| Formula | System | Theory | N↑ − N↓ in the atom's Voronoi cell [electrons] |
|---|---|---|---|
| 4H-SiC | N-C pair (N_{C}–C_{Si}), 4H polytype, charge 0, spin 1/2, on the hexagonal site of C and the quasi-cubic site of Si, about Cs symmetry, nucleus: Si with 4 C at 1.88 to 1.94 Å, 3.05 Å from the atom with the most spin, mean of 2 alike | DD-PBE0 on HSE06 geometries | 0.016 |